Mn₂₃C₆ (space group Fm3̄m), Al substituting for Mn (3-fold site), 1-in-23 replacement by r²SCAN (remark: doubtful) => largest spin moment on one atom 3.505 μB
BaCoSi₂, thin film exposing the (100) face, ca. 10 Å thick, in the ordered crystal's own setting, outermost Ba sites occupied by Sr by AM05 => density of states within about 0.2 eV of the Fermi level 0.768 states/eV per atom
Y3PtGa3Sn2 (space group P31m), neutral C interstitial, 27-atom cell by r2SCAN+SOC => density of states within about 0.4 eV of the Fermi level 0.386 states/eV per atom
Zr5Rh4Cu (space group P4/mmm), (110) surface, 9.3 Å film by SG4 => theoretical band gap 0.00 eV
HgAlBSnO₆ (space group R3) by SCAN+rVV10 => mean electron effective mass 0.33 electron masses
VNiGa (space group P63/mmc), (11-20) surface, 8.2 Å film by rMS-RPBEl => work function 4.77 eV
Ta₂Ru (space group P3̄m1) by r²SCAN => lattice constant a 4.525 Å, lattice constant c 5.518 Å
Pt₃TeSe₅ (space group Cm) by r2SCAN+D3(BJ) => mean distance from Se to its 3 nearest neighbours 2.529 Å